Simulation summary

tetragonal NbGe₃ in P4₂/mnm was studied in DFT (r2SCAN), where its density ρ equals 6.32 g/cc, its energy above the convex hull of competing phases equals 292 meV/atom, its E_coh per atom equals 4.47 eV per atom and its DOS at the Fermi level equals 0.38 per eV per atom. monoclinic Zn₂In₂Se₅ in C2 was studied in r²SCAN+rVV10, where its net spin moment equals 0.00 Bohr magnetons per atom. Within r²SCAN+rVV10, tetragonal La₅Sb₄P in I4/m is found to have a density ρ of 6.04 g/cc, an energy above the convex hull of competing phases of 31 meV/atom, an E_coh per atom of 5.14 eV per atom and a DOS at the Fermi level of 0.07 per eV per atom. Within r²SCAN+rVV10, monoclinic LaYNiS₅ in C2/m is found to have an enthalpy of formation of -1.64 eV per atom. Within DFT (r2SCAN), orthorhombic LaMn₂N₃ in Immm is found to have a net spin moment of 0.00 Bohr magnetons per atom. monoclinic CBi₂ in P2/m was studied in r²SCAN+rVV10, where its V/N equals 26.5 Å³ per atom. Within DFT (r2SCAN), orthorhombic BaPt₅In₂ in Imm2 is found to have a density ρ of 13.69 g/cc, an energy above the convex hull of competing phases of 19 meV/atom, an E_coh per atom of 5.07 eV per atom and a DOS at the Fermi level of 0.42 per eV per atom. Within DFT (r2SCAN), the (110) surface of tetragonal W₄Tc in P4₂/mmc is found to have a γ_surf of 3.70 J m⁻². monoclinic BeMnAlBO₆ in C2 was studied in hybrid DFT (HSE06), where its calculated minimum direct band gap equals 3.15 eV, its density ρ equals 4.17 g/cc and its energy above the convex hull of competing phases equals 69 meV/atom. tetragonal BiRhRuO₆ in P4mm was studied in r²SCAN+rVV10, where its maximum magnetic moment on an individual atom equals 0.84 μB, its μ0M equals 0.16 T, its abs(P(EF)) equals 84 % and its energy of the lowest non-ferromagnetic order relative to the ferromagnetic state equals 10 meV per magnetic atom. monoclinic Ba₂O in P2₁/m was studied in the learned potential PET-MAD, at its own relaxed structure and not DFT's, where its V0 (MLIP-relaxed structure) equals 44.46 Å³ per atom, its formation energy from a machine learning potential at its own optimized geometries equals -1.832 eV per atom and its formation energy with respect to competing phases, with relaxations and energies from the same ML interatomic potential equals 48 meV/atom. trigonal Fe₂Ru₃Si in P3̄m1 (double counting: fixed, bands: r2scan, kelvin: 600) was studied in r²SCAN+DMFT at 600 K with a fixed double counting, paramagnetic, where its energy gap from paramagnetic DMFT equals 0.0 eV, its max. long-lived local moment mz (DMFT, PM phase) equals 2.48 μB and its highest DMFT-calculated instantaneous local moment along the quantization axis equals 2.75 μB. orthorhombic NbMnAuSnSi in Pmc2₁ was studied in DFT (r2SCAN), where its calculated band gap equals 0.00 eV. monoclinic RuIrTeO₆ in P2₁ was studied in r²SCAN+rVV10, where its maximum magnetic moment on an individual atom equals 0.85 μB, its μ0M equals 0.00 T and its abs(P(EF)) equals 0.00 %. tetragonal MgHgZn₂Te₄ in I4̄2m was studied in hybrid DFT (HSE06), where its calculated band gap equals 1.88 eV. Within r²SCAN+rVV10, tetragonal Hg₂PoS in I4̄2d is found to have a density ρ of 8.54 g/cc, an energy above the convex hull of competing phases of 55 meV/atom, an E_coh per atom of 1.84 eV per atom and a DOS at the Fermi level of 0.01 per eV per atom. Within DFT (r2SCAN), monoclinic AlMo₂N₅ in P2/c is found to have a density ρ of 3.53 g/cc, an energy above the convex hull of competing phases of 291 meV/atom and an E_coh per atom of 5.30 eV per atom. orthorhombic Ta₂CoB₂ in Immm was studied in DFT (r2SCAN), where its enthalpy of formation equals -0.69 eV per atom. orthorhombic SmAgUO₅ in P2₁2₁2₁ was studied in DFT (r2SCAN), where its V/N equals 14.2 Å³ per atom. orthorhombic Ni₅GeO₄(BO₃)₂ in Pnma was studied in r²SCAN+U, where its enthalpy of formation equals -1.80 eV per atom. Within DFT (r2SCAN), GdAlO2 in P-3 is found to have an enthalpy of formation of -3.02 eV per atom. Sr2Fe3PoO6 in I-42m was studied in DFT (r2SCAN), where its V/N equals 19.9 Å³ per atom. The (103) surface of Ni2Pd3 in I4/mmm was studied in DFT (r2SCAN), where its workfunction equals 4.62 eV. Within DFT (r2SCAN), CaRuSb2Te6 in Pm is found to have an enthalpy of formation of -0.50 eV per atom.